BaMg4Ga2Al (space group P4/mmm)
functional: PET-OMAD-S (machine-learned potential)
C44: 26.03 GPa
Hill-averaged Poisson ratio: 0.244
longitudinal wave speed cL in a polycrystal: 4.464 km/s
vt (polycrystal): 2.598 km/s
Debye temperature from elastic constants: 295.1 K

VPd7 (space group #225)
functional: DFT-PBEsol
C44: 105.4 GPa
largest atomic spin magnetic moment: 1.310 μB
Hill-averaged Poisson ratio: 0.337
longitudinal wave speed cL in a polycrystal: 5.080 km/s
vt (polycrystal): 2.517 km/s
Debye temperature from elastic constants: 346.0 K

Sr3Y4O9 (space group #146)
functional: SevenNet-0 (machine-learned potential)
C44: 32.13 GPa
Hill-averaged Poisson ratio: 0.318
longitudinal wave speed cL in a polycrystal: 5.862 km/s
vt (polycrystal): 3.027 km/s
Debye temperature from elastic constants: 395.7 K

Ta3WN4 (space group P-6m2)
functional: PET-OMat-S (machine-learned potential)
C44: 171.4 GPa
ω_max(Γ) of the simulation cell: 581.6 cm⁻¹
Hill-averaged Poisson ratio: 0.252
longitudinal wave speed cL in a polycrystal: 6.395 km/s
vt (polycrystal): 3.680 km/s
Debye temperature from elastic constants: 550.1 K